[B3LYP-D4/C-PCM] third TS in the oxidation of the In-P linkage of In(OH)2(H2O)-PH2 (cluster model of InP) by H2O2 in water, 4 further explicit waters, etchant at 1 mol/L, multistep oxidation; at this point: In-P breaks: In(central)–P(leaving) bond length = 3.495 Å, imaginary frequency magnitude = 40 cm-1
[r²SCAN] amorphous In-Zn oxide (In:Zn = 2:1), O atom (bonded to 1 In and 3 Zn; 3.63 Å from the defect) at an O vacancy with one H 2.7 Å away (charge -1; as H on metal; the missing O was bonded to 3 In and 1 Zn; the metals nearest to the vacant site are In at 1.5 Å, In at 2.1 Å, Zn at 2.2 Å, In at 2.4 Å and In at 3.7 Å) (remark: such values missed their lab check; a learned potential made the glass; it may ionize in a larger cell; metals trap two of the electrons, and in HSE06 such forms are almost never as stable as charge +1): ¹⁷O quadrupolar coupling constant C_Q = 2.47 MHz, EFG tensor asymmetry = 0.26
[PBE0-D3(BJ)/SMD//B3LYP-D4] aqueous reaction CH3C(O)OOH + H16GeSi9 (SMILES [SiH2]1[SiH]2[SiH2][SiH]3[SiH2][SiH]1[SiH2][SiH]([SiH2]2)[GeH2]3) → CH3COOH + H16GeOSi9 (SMILES [O]1[GeH2][SiH]2[SiH2][SiH]3[SiH2][SiH]1[SiH2][SiH]([SiH2]3)[SiH2]2), undissociated molecules at 1 mol/L in pure water, no explicit solvent (remark: checked against only a few measurements): G(products) − G(reactants) at 25 °C = -372.4 kJ mol⁻¹
[r²SCAN] amorphous GaZnO_x (Ga/Zn = 1/2), O atom (bonded to 4 Zn; 2.96 Å from the defect) at an O vacancy (charge +2; the missing O was bonded to 4 Zn; nearest metals Zn at 1.9 Å, Zn at 2.1 Å, Zn at 2.4 Å, Zn at 3.0 Å and Zn at 3.3 Å) (remark: not checked against measurements; a learned potential made the glass; without the cell's charged background, about 0.2 eV higher per unit of positive charge; with the core hole its sign may differ): initial-state O 1s core-level binding energy shift relative to the O average in the defect-free film = 0.24 eV, change in the atom's initial-state O 1s binding energy on introducing the defect = 0.14 eV
[r²SCAN ΔSCF] amorphous InGaZnO_x (In/Ga/Zn molar ratio 2/3/1), O atom (neighbours Ga at 1.92 Å (which has 4 O), Ga at 1.95 Å (5 O), In at 2.19 Å (6 O), Zn at 2.39 Å (4 O); 2.42 Å from the defect) at interstitial H (charge -1; as H on metal; nearest metals Zn at 1.7 Å, Ga at 2.0 Å, In at 2.2 Å, In at 2.3 Å and Zn at 2.9 Å) (remark: not checked against measurements; a learned potential made the glass; usually not the lowest form at this charge; without the cell's charged background, about 0.2 eV higher per unit of positive charge): O 1s core-level binding energy shift relative to the O average in the defect-free film = -0.23 eV
[r²SCAN on HSE06 geometries] sinoite (Si2N2O), F(O)-B(Si) associate, charge -1, spin 1/2, about C1 symmetry, nucleus: N with 3 Si at 1.70 to 1.80 Å, 1.8 Å from the atom with the most spin (remark: this charge is never the stable one): e²Qq/h (¹⁴N) = -2.26 MHz, net unpaired spin inside the atomic Voronoi polyhedron = 0.014 electrons
[r²SCAN-D4//ωB97X-D3(BJ)] gaseous MnCp(CO)(N2), name: carbonyl(cyclopentadienyl)(dinitrogen)manganese (remark: not checked against measurements): first VDE of the corresponding monoanion = 1.28 eV
[r²SCAN+rVV10] α-cristobalite SiO2(101) surface with 4.9 single silanol groups per nm², band of the Si-O stretch of OH bonded to Si (mixed with the motion of the slab's own bonds; 3 modes per cell) at the reacting site after the step O-HfCl3* + HCOOH → O-HfCl2(O2CH)* + HCl (earlier: HfCl4 binds at O-H and loses Cl as HCl), 1.6 nm² cell (remark: the product may have lower forms): avg. bond length (stretching bonds) = 1.619 Å, bond-projected interatomic force constant in Cartesian coordinates = 28.0 eV/Å², relative contribution of the named vibration to the band = 73 %
[PBE0-D3(BJ)/SMD//B3LYP-D4] the aqueous cleavage of the Ti-N bond of Ti(OH)3-NHTi(OH)3 (a cluster model of the oxidised surface of a nitride of Ti) by HF2⁻ with NH4⁺, 3 further explicit waters, etchant at 1 mol/L, its parts already together, a path on which the metal first binds the new group (remark: this method missed its lab check; the change with temperature is unreliable; rough, as its top isn't a saddle; the metal has fewer neighbors than in many solids, so may react far more easily than its film; the metal may hold too few waters; ωB97M-V's barriers on metals are below measured ones; forms with a further bridge, which can be much lower, were left out): log₁₀(k_TST/s⁻¹) per bond (80 °C, [preassociated etchant] = 1 M) = 9.1
[transition-state theory with Eckart tunneling on PW6B95-D3(BJ)//ωB97X-D3(BJ)] the gas-phase ligand exchange HfI4 + In(CH3)3 → Hf(CH3)I3 + In(CH3)2I (remark: not checked against measurements; overstated, as the saddle lies below the reactants): log10 of the high-pressure-limit rate constant (cm³ molecule⁻¹ s⁻¹) at 100 °C = -12.5, log10 of the high-pressure-limit rate constant (cm³ molecule⁻¹ s⁻¹) at 200 °C = -13.1, log10 of the high-pressure-limit rate constant (cm³ molecule⁻¹ s⁻¹) at 300 °C = -13.5, log10 of the high-pressure-limit rate constant (cm³ molecule⁻¹ s⁻¹) at 400 °C = -13.7
[PBEsol ΔSCF on r²SCAN+rVV10 geometries] amorphous Al2O3 with 7.2 F per nm², surface Al atom (bonded to 4 O and F, and to O of the adsorbate; 1.8 Å below the adsorbate-free surface's top heavy atom) beside intact adsorbed H2O2, coverage 0.90 per nm² (remark: its lab check passed, but had no case like this; one small patch, and a learned potential made the glass; the surface is metastable, as it has a lower form; a bond of the surface opens): aluminum 2p3/2 core-electron binding energy shift (ΔCEBE) from the same level in the substrate = 0.64 eV
[GGA-PBEsol] Ni in Fm-3m, in shear on (110) along [001], other stresses relaxed (remark: past the first instability in PBEsol): elastic strain energy per atom at a shear strain of 32.4% = 394.9 meV atom⁻¹, elastic strain energy per atom at a shear strain of 33.2% = 406.5 meV atom⁻¹, elastic strain energy per atom at a shear strain of 35% = 420.6 meV atom⁻¹